Calculated properties

We ran PBEsol with spin–orbit coupling on TaNbC2 in P4/mmm and found that its plasma energy (a) is 7.7 eV and its plasma energy (c) is 7.8 eV.
We ran r²SCAN on Zr3Rh2PdZn3 in P-62m and found that its plasma energy is 3.5 eV, its root mean square Fermi speed is 0.34 ×10⁶ m/s, its coupling weighted logarithmic mean phonon energy is 12 meV, its coupling weighted root mean square phonon energy is 15 meV, its lambda times mean square phonon energy is 160 meV² and its phonon energy below which half of lambda lies is 14 meV.